Calculations on a (001) slab of NiPd₂RuGe₂ [P4̄m2, #115] (19.5 Å film) with PBEsol yield a calculated bandgap of 0.00 eV.

Calculations on a (010) slab of AlGa₃N₃P [Cm, #8] (8.3 Å film) with LDA yield an electron affinity (EA) of 4.12 eV.

With PET-OMat-S (machine-learned potential), we obtain for a (110) slab of zinc-blende SnGe (8.6 Å film, hydrogen-capped) an excess energy per unit surface area vs. the bulk and free H₂ molecules of 0.341 J/m^2.

With LDA, we obtain for a (112̄0) slab of Ga₃In₂As₅ [R3m, #160] (8.2 Å film) (remark: doubtful: it includes the strain energy of another functional's geometry) an E_surf of 0.66 J/m^2.

Calculations on a (010) slab of Nb₂LiO₅ [Pmmn, #59] (12.1 Å film) with MACE-MPA-0 (machine-learned potential) yield an E_surf of 0.62 J/m^2.

With PBEsol, we obtain for a neutral cadmium antisite on the zinc site in ZnCdSe₂ [R3m, #160] (under +2% of biaxial strain in the (0001) plane ({111} on the underlying cubic axes), 28-atom cell) a mean outward NN displacement Δr around the defect of 0.152 angstrom and a maximum host-atom displacement Δr_max of 0.156 angstrom.

With PET-OMAD-S+D3(BJ) (machine-learned potential), we obtain for Bi₄Sb₄Se₅STe₆ [Pm, #6] an E_form of -0.27 eV atom⁻¹.

Calculations on SnSiO₄ [C2, #5] with PBE+D3 (remark: doubtful) yield a harmonic mean of the directional hole effective masses of 6.918 mₑ.

Calculations on NiZnRb₂Cl₆ [P3̄m1, #164] with LDA (VWN)+U yield a largest local magnetic moment (spin contribution) of 1.621 μB.

With r2SCAN, we obtain for a (001) slab of δ′-Ti₂N (8.8 Å film) a vacuum work function of 3.60 eV.

Calculations on a (100) slab of TeSe₅ [C2, #5] (10.5 Å film) with PBEsol yield an E_surf of 0.36 J/m^2.

Calculations on arsenic incorporated on the sulfur sublattice in a sheet of WCu₂S₄ (6.25% As) with r2SCAN yield a net spin magnetisation per cell of 1 μB and a largest local magnetic moment (spin contribution) of 0.240 μB.